Calculated properties

Calculations on rhombohedral Mg1 Sc2 Se6 Si1 (#148) with SevenNet-l3i5 (machine-learned potential) (remark: without LO-TO splitting) yield a highest phonon wavenumber at q = 0 (without LO–TO splitting) of 309 cm^-1. With DFT (PBEsol), we obtain for rhombohedral Mo2 Ru5 (#166) a volume per atom of 14.0 Å^3/atom. With TM, we obtain for tetragonal Ag2 Ni1 Pd9 (#123) ((001) biaxial strain, ε_∥ = -3%, ε_⊥ = 0) a DOS within ~0.4 eV of E_F of 1.089 states/eV per atom and a spin polarisation near the Fermi level of -21.21 %. With r²SCANh, we obtain for orthorhombic Mg1 S6 Zn5 (#21) (in the unit cell of MgCd₅S₆) a theoretical E_gap of 2.60 eV. With SevenNet-l3i5 (machine-learned potential), we obtain for rhombohedral Mo1 S1 Sc2 (#166) (remark: doubtful: the cell is unstable against strain in DFT) a C11 of 112.6 GPa, a C12 of 59.50 GPa, a C13 of 54.27 GPa, a C33 of 180.7 GPa and a C44 of -32.99 GPa. Calculations on orthorhombic Al1 Ba2 Zn1 (#44) ((100)-plane biaxial strain: -0.75%) with r2SCAN meta-GGA yield an average in-plane stress (tensile positive) of -0.496 GPa. With OFR2, we obtain for tetragonal As2 In3 P1 (#123) (in the unit cell of In₃PSb₂) a DOS within ~0.2 eV of E_F of 0.688 states/eV per atom. With revTPSS, we obtain for trigonal Au2 In2 Sb1 (#156) (under 1 GPa) a DOS within ~0.2 eV of E_F of 0.397 states/eV per atom.